Simulation summary

## monoclinic Pd3RuGe4 (Pm, No. 6), biaxial ε_∥ = +3%, (001) plane
PET-MAD-S 1.6 (machine-learned potential) results
energy relative to the unstrained cell: 14.57 meV/atom
mean in-plane stress, positive in tension: 4.674 GPa

## brownmillerite In2Sr2O5 (Ima2, No. 46), -0.5% axial strain in the [010] direction
SevenNet-0 (machine-learned potential) results
energy relative to the unstrained cell: 0.151 meV/atom
uniaxial stress, positive in tension: -0.598 GPa

## BaSrY2O5 (P-1), -0.75% biaxial strain in the (001) plane
PBEsol results
energy relative to the unstrained cell: 0.970 meV/atom
mean in-plane stress, positive in tension: -1.192 GPa

## rhombohedral Zn5Cd3Se4Te4 (R3m, No. 160), -2.25% axial strain in the [0001] direction
PBEsol results
energy relative to the unstrained cell: 3.345 meV/atom
uniaxial stress, positive in tension: -1.652 GPa